{"formula": "TiN(001) on MnP-type NiSi(011)", "xc": "r²SCAN+rVV10", "work of separation (WoS) [J/m2]": 1.65, "work of adhesion (capped at twice the metal surface energy) [J/m2]": 1.65, "angle of contact [degrees]": 94, "interface distance d_int [Å]": 1.93}
{"formula": "P(010) [Cmce]/GaN(11-20) [P6_3mc]", "xc": "r²SCAN+rVV10", "work of interfacial separation [J/m2]": 0.48, "shortest interfacial contact distance [Å]": 1.76, "interfacial dipole [eV]": 0.02}
{"formula": "Cmc21 Si2N2O(110) on R-3c CaCO3(10-14)", "xc": "r²SCAN+rVV10", "work of interfacial separation [J/m2]": 1.54, "shortest interfacial contact distance [Å]": 1.72, "interfacial dipole [eV]": 1.68}
{"formula": "Th3N4(0001) [R-3m]/BaB2Se6(001) [Cmce]", "xc": "r²SCAN+rVV10", "work of interfacial separation [J/m2]": 0.49, "shortest interfacial contact distance [Å]": 2.83, "interfacial dipole [eV]": -0.42}
{"formula": "Ta(110) on NiGe(210) (MnP structure)", "xc": "r²SCAN+rVV10", "remark": "this method failed its lab check", "work of separation (WoS) [J/m2]": 3.63, "work of adhesion (capped at twice the metal surface energy) [J/m2]": 3.63, "angle of contact [degrees]": 74}
{"formula": "Ti5Te4(110) [I4/m]/Nb(110) [Im-3m]", "xc": "r²SCAN+rVV10", "work of interfacial separation [J/m2]": 2.14, "shortest interfacial contact distance [Å]": 2.70, "junction contact potential [eV]": -0.98}
{"formula": "Fm-3m TiN(100) on Fm-3m TaN(100)", "xc": "r²SCAN+rVV10", "work of interfacial separation [J/m2]": 3.69, "shortest interfacial contact distance [Å]": 2.12, "junction contact potential [eV]": -0.16}
{"formula": "MgB4(101) [Pnma]/AlSb(110) [F-43m]", "xc": "r²SCAN+rVV10", "work of interfacial separation [J/m2]": 1.32, "shortest interfacial contact distance [Å]": 2.08, "interfacial dipole [eV]": -1.60}